Compound  Symmetry  Case  Theory  Remark  Formation energy [eV]
Ti3HfCN3  #160  neutral missing N atom (v_N) (site 3 of 3), 32-atom supercell, referenced to the pure elements  optB86b-vdW  doubtful: it includes the strain energy of another functional's geometry  3.06
SrScIr4  #216  neutral missing Sr atom (v_Sr), 24-atom supercell, referenced to the pure elements  PBEsol  -  2.11